First-principles data

wurtzite AlN [P63mc], Hf on Al's site next to Si on Al's site, charge 0, atom: N with 1 Si at 1.83 Å, 2 Al at 1.85 to 1.87 Å and 1 Hf at 2.10 Å, 1.8 Å from the defect
functional: r2SCAN ΔSCF
remark: such values missed their lab check
core-level N 1s binding-energy shift (relative to the perfect crystal): -0.24 eV
initial-state part of the N 1s shift (relative to the perfect crystal): 0.12 eV
final-state (screening) part of the N 1s shift (relative to the perfect crystal): -0.36 eV

bare Rh(111) slab, intact adsorbed CpH, coverage 1.01 per nm²
functional: r2SCAN on r2SCAN+rVV10 geometries
work function with the adsorbate: 4.34 eV

an extra O atom in amorphous NbN, mean over cells, most stable site half filled in equilibrium with ideal triplet O2 gas
functional: RPBE on rescaled r2SCAN geometries
remark: not checked against measurements; a most stable site has a host atom moved to another place, and a lower one may have been missed; a cell of the glass isn't fully settled; a learned potential made the glass
log10 of the gas pressure in bar (25 °C): -104.1
log10 of the gas pressure in bar (100 °C): -81.3
log10 of the gas pressure in bar (400 °C): -41.0

amorphous In-Ga-Zn oxide (In:Ga:Zn = 1:4:1), Ga atom (bonded to 5 O at 1.83 to 2.18 Å), defect-free, quenched sample 5
functional: HSE06 on r2SCAN geometries
remark: such values missed their lab check; a learned potential made the glass
quadrupole coupling C_Q of ⁷¹Ga: 20.7 MHz

In-Zn-O in the amorphous phase (In:Zn at. ratio 1:1), O atom (bonded to 1 In and 2 Zn; 3.85 Å from the defect) at an O vacancy holding one H (charge +1; as H on metal; the missing O was bonded to 1 In and 2 Zn; nearest metals Zn at 1.7 Å, Zn at 1.9 Å, In at 2.2 Å, Zn at 3.3 Å and Zn at 3.5 Å)
functional: LAK on r2SCAN geometries
remark: such values missed their lab check; a learned potential made the glass
quadrupole coupling C_Q of ¹⁷O: 4.86 MHz

wurtzite Al0.67Sc0.33N(0001) thin-film capacitor with its top and bottom Mo(110) electrodes shorted together, 8 cation planes thick, ordered alloy with zigzag chains of the rarer cation, bcc Mo strained to fit the film, abrupt single-domain model, with 1/3 N removed and 1/3 O added for each outermost cation at its top interface, polarized away from the top interface, planes counted from the interface that the polarization points away from
functional: r2SCAN+rVV10
remark: not checked against measurements
mean cation Bader charge in cation plane 1: 2.20 e
mean cation Bader charge in cation plane 2: 2.23 e
mean cation Bader charge in cation plane 3: 2.22 e
mean cation Bader charge in cation plane 4: 2.22 e
mean cation Bader charge in cation plane 5: 2.23 e
mean cation Bader charge in cation plane 6: 2.23 e

α-aluminum(III) oxide, La–vacancy defect pair (La(Al)–V(O)), net spin 0 μB at charge 0 and 1 μB at charge -1
functional: DD-r2SCAN + one-dimensional multiphonon theory with HSE06 coupling
remark: such values missed their lab check badly, and real capture can be far faster
direct multiphonon capture cross-section at 300 K (electron capture at charge 0): 1.2e-17 cm²

all-amorphous Al2O3-on-SiO2 stack, O atom (bonded to 2 Si at 1.69 to 1.73 Å and 1 Al at 1.92 Å; 5.0 Å from the defect's centre; 2.6 Å into the amorphous SiO2 from the interface) at an O vacancy (charge +2; 0.5 Å into the amorphous Al2O3 from the interface) in a stack
functional: HSE06 ΔSCF
remark: atoms' shifts narrowly missed their lab check; one small model of the interface; includes a wider rearrangement of the stack; includes this model's interface dipole
core-level O 1s binding-energy shift (relative to the mean line inside the amorphous Al2O3 without the defect): 2.90 eV